Simulation summary

Task: estimate the r2SCAN result for Sr2SbTaO6 (space group I4/m, tetragonal) (constrained to the Ca2SbTaO6 lattice).
Answer: computed smallest direct gap 1.816 eV